First-principles data

Rb2CaMgF6 in Fm-3m; PBE0-1/3; theoretical smallest valence-to-conduction band gap at the same k-point: 10.95 eV
SrGeTa2O8 in C2/m; DFT-HSE06; theoretical smallest valence-to-conduction band gap at the same k-point: 6.191 eV
AgRhF4 in Cmmm; PBEsol0; theoretical smallest valence-to-conduction band gap at the same k-point: 3.439 eV
InGaAlSb3 in Cm; DFT-HSE06; theoretical smallest valence-to-conduction band gap at the same k-point: 0.951 eV